Calculated properties

CuHf₃Rh₂Zn₃ (P6̄2m) by r2SCAN => closest Cu–Zn contact distance 2.47 angstrom, closest Rh–Zn contact distance 2.70 angstrom, closest Hf–Rh contact distance 2.73 angstrom
Cs₂Hg₂I₄Br₂·H₂O (Pc) by r²SCAN+rVV10 => closest O–H contact distance 0.97 angstrom, closest H–Br contact distance 2.58 angstrom, closest Hg–I contact distance 2.66 angstrom, closest Hg–Br contact distance 2.77 angstrom, closest Cs–O contact distance 3.20 angstrom